Computed values

Calculations on the francium copper oxide FrCuO in Cmcm, no. 63 with r2SCAN+rVV10 yield an electric field gradient V$_{zz}$ at Fr of -26.3 ×10²¹ V/m², an asymmetry parameter η of the Fr EFG tensor of 0.02, an electric field gradient V$_{zz}$ at Cu of -9.23 ×10²¹ V/m², an asymmetry parameter η of the Cu EFG tensor of 0.09, an absolute value of eQV_zz/h at the copper nucleus of 49.1 MHz and a highest pure quadrupole resonance frequency of copper of 24.6 MHz.